First-principles data

transition-state theory with Eckart tunneling on ωB97M-V//ωB97X-D3(BJ) run on gas-phase ligand exchange Ti(CH3)2Cp2 + AlCl3 → Ti(CH3)Cp2Cl + Al(CH3)Cl2 (remark: not checked against measurements; overstated, as the saddle lies below the reactants) finished: decadic logarithm of the fraction of reactive collisions in the infinite-pressure limit at 100 °C = 0.0, decadic logarithm of the fraction of reactive collisions in the infinite-pressure limit at 200 °C = -0.4, decadic logarithm of the fraction of reactive collisions in the infinite-pressure limit at 300 °C = -1.3, decadic logarithm of the fraction of reactive collisions in the infinite-pressure limit at 400 °C = -2.1
HSE06 run on zinc-blende GaAs (space group #216), Os-on-Ga substitution (Os_Ga), charge 0, spin 1/2, about C3v symmetry, nucleus: As with 1 Os at 2.40 Å and 3 Ga at 2.46 Å, 2.4 Å from the atom with the most spin (remark: sensitive to the k-mesh; the isotropic part lacks core polarization; in a test radical the isotropic part was over 25% off the all-electron value) finished: ⁷⁵As principal hyperfine coupling constant of smallest magnitude = 109 MHz, ⁷⁵As A-tensor principal value (second largest in magnitude) = 109 MHz, ⁷⁵As hyperfine principal component Azz (largest in magnitude) = 168 MHz